PBE0 gives monoclinic Al4S3Te3 [Cm, No. 8] (remark: doubtful: it includes the strain energy of another functional's geometry) a formation energy referenced to the I41md phases of Al2S3 and Al2Te3 of -14.96 meV atom⁻¹.
HSE06 hybrid DFT predicts that Al4TeS5 [Imm2] has a formation energy referenced to the I41md phases of Al2S3 and Al2Te3 of -11.48 meV atom⁻¹.
OFR2 predicts that monoclinic Al4STe5 [Cm, No. 8] (remark: doubtful: it includes the strain energy of another functional's geometry) has a formation energy referenced to the I41md phases of Al2S3 and Al2Te3 of -3.682 meV atom⁻¹.